We ran DFT-LDA on a neutral vacant Ga site (site 1 of 6) in InGa$_6$P$_5$As$_2$ (space group R3m) (42-atom cell, from the pure elements) (remark: doubtful: it includes the strain energy of another functional's geometry) and found that its formation energy is 4.39 eV. When a neutral Pd antisite on the Ti site in ScTiPd$_6$ (space group P4/mmm) (32-atom cell, from the pure elements) is calculated with r2SCAN meta-GGA (remark: doubtful), the formation energy is 2.94 eV. When a neutral Mo self-interstitial in VMo$_2$CrO$_6$ (space group R3) (40-atom cell, from the pure elements) is calculated with DFT-LDA (remark: doubtful: it includes the strain energy of another functional's geometry), the formation energy is 2.03 eV. We ran PET-OMat-S (machine-learned potential) on a neutral vacant Pd site in PdNiIn$_4$ (space group Fmmm) (24-atom cell, from the pure elements) and found that its formation energy is 1.09 eV. We ran r2SCAN meta-GGA on a neutral Co vacancy in CoAl3 (space group Cmcm) (24-atom cell, Al-rich) and found that its formation energy is 0.54 eV. When a neutral Hg self-interstitial in CdHgZn$_3$Te$_5$ (space group Cm) (30-atom cell, from the pure elements) is calculated with PET-MAD-S 1.6 (machine-learned potential), the formation energy is 1.67 eV. When a neutral Se self-interstitial in Sn$_4$PtSe$_{10}$ (space group P-3m1) (45-atom cell, from the pure elements) is calculated with r²SCAN+rVV10 (remark: doubtful: the cells may differ in a second way, such as a distortion that only some of them made, so their differences needn't come from the stated change), the formation energy is 1.35 eV. We ran rev-vdW-DF2 on a neutral Al antisite on the Pt site (4-fold site) in La$_2$Pt$_3$Al$_4$Sn (space group P-4m2) (30-atom cell, from the pure elements) (remark: doubtful: it includes the strain energy of another functional's geometry) and found that its formation energy is 1.15 eV. We ran DFT (PBEsol) on a neutral vacant Zr site in ZrTi$_4$N$_2$ (space group R-3m) (28-atom cell, from the pure elements) (remark: doubtful: the cell, or its vacuum, may be too small for this result) and found that its formation energy is 1.37 eV. We ran r2SCAN meta-GGA on a neutral vacant La site (16-fold site) in La$_4$SbN$_2$ (space group P2$_1$/m) (28-atom cell, from the pure elements) and found that its formation energy is 1.96 eV. When a neutral Sn vacancy in SnPtSSe3 (space group P3m1) (24-atom cell, from the pure elements) is calculated with MACE-MPA-0 (machine-learned potential) (remark: doubtful: it includes the strain energy of another functional's geometry), the formation energy is 3.80 eV. When a neutral vacant Ge site (site 3 of 5) in Zr$_4$AlGe$_7$ (space group C2) (48-atom cell, from the pure elements) is calculated with DFT-LDA (remark: doubtful: it includes the strain energy of another functional's geometry), the formation energy is 1.82 eV. We ran mBEEF on a neutral vacant Al site in a sheet of AlGeTe$_3$ (40-atom cell, from the pure elements) (remark: doubtful: it includes the strain energy of another functional's geometry) and found that its formation energy is 3.56 eV. We ran WC on a neutral Sn vacancy (site 2 of 3) in Sn3Ge13 (space group Cm) (32-atom cell, Sn-rich) (remark: doubtful: it includes the strain energy of another functional's geometry) and found that its formation energy is 1.65 eV. We ran DFT-LDA on a neutral vacant Se site (site 1 of 3) in La$_8$As$_3$Se$_5$ (space group R-3m) (32-atom cell, from the pure elements) (remark: doubtful: it includes the strain energy of another functional's geometry) and found that its formation energy is 4.84 eV. When a neutral Mn vacancy (next to 12 Mn) in Mn7Fe (space group Fm-3m) (32-atom cell, Fe-rich) is calculated with DFT (PBEsol), the formation energy is 2.52 eV. We ran PBEsol+D3(BJ) on a neutral vacant Sb site in HSbS$_2$ (space group P-1) (32-atom cell, from the pure elements) (remark: doubtful: it includes the strain energy of another functional's geometry) and found that its formation energy is 3.19 eV. When a neutral vacant Te site (next to 5 Ag and 1 Sb) in Ag$_3$SbTe$_4$ (space group C2/m) (24-atom cell, from the pure elements) is calculated with PET-MAD-S 1.6 (machine-learned potential), the formation energy is 0.51 eV. When a neutral Li interstitial defect in RbScCr$_2$O$_8$ (space group C2/m) (36-atom cell, from the pure elements) is calculated with r²SCAN+rVV10 (remark: doubtful: it includes the strain energy of another functional's geometry), the formation energy is -2.25 eV. When a neutral Te vacancy (site 8 of 10) in Nb3Te5 (space group P1) (32-atom cell, Te-rich) is calculated with DFT (PBEsol), the formation energy is 3.60 eV. We ran vdW-DF2 on a neutral vacant Te site (site 2 of 2) in Ba$_4$SeTe$_3$ (space group Cmmm) (32-atom cell, from the pure elements) (remark: doubtful: it includes the strain energy of another functional's geometry) and found that its formation energy is 5.25 eV. We ran PET-OMat-S (machine-learned potential) on a neutral vacant In site (next to 2 As and 2 P) in In$_2$Ga$_4$PAs$_5$ (space group Cm) (36-atom cell, from the pure elements) and found that its formation energy is 3.15 eV. When a neutral Co-on-Ir antisite in W2IrCo (space group P4/mmm) (32-atom cell, from the pure elements) is calculated with DFT (PBEsol), the formation energy is 0.76 eV. When a neutral Ti antisite on the Nb site in Ti$_2$NbAl$_3$ (space group Cmmm) (36-atom cell, from the pure elements) is calculated with PET-OMAD-S (machine-learned potential), the formation energy is -0.19 eV.